Compound	Space group	Case	Functional	Result
Zr2TiN2	C2/m	(201) surface	r2SCAN meta-GGA	WF 2.79 eV
ordered MgTe0.2S0.8	I4/mmm	-	HSE06 hybrid DFT	calculated smallest direct band-gap energy Eg,dir 2.94 eV
AgCuCdSiS4	I-4	-	HSE06 hybrid DFT	net magnetization 0.00 μB per atom
K2ZrI6	R-3	-	HSE06+D3	calculated smallest direct band-gap energy Eg,dir 2.65 eV; calculated Eg (with SOC) 2.34 eV; mass per unit volume 4.41 g cm⁻³; E_compound − E_competing phases 17 meV atom⁻¹